First-principles data

formula, symmetry, theory, result
ordered In₀.₇₅Ga₀.₂₅Te, #121, r²SCAN+rVV10, imaginary part of the interband dielectric function at 3 eV 23; imaginary part of the interband dielectric function at 5 eV 8.8
BaPt₂Sn, #59, r2SCAN meta-GGA, imaginary part of the interband dielectric function at 3 eV 7.5; imaginary part of the interband dielectric function at 5 eV 5.9
Sr2CuAu3Al4, P-4m2, r2SCAN meta-GGA, imaginary part of the interband dielectric function at 0.5 eV 106; imaginary part of the interband dielectric function at 0.75 eV 54; imaginary part of the interband dielectric function at 1 eV 31; imaginary part of the interband dielectric function at 1.25 eV 26; imaginary part of the interband dielectric function at 1.5 eV 21; imaginary part of the interband dielectric function at 2 eV 14
La₂Rh₃Ga₂, #63, r2SCAN meta-GGA, imaginary part of the interband dielectric function at 3 eV 17; imaginary part of the interband dielectric function at 5 eV 8.1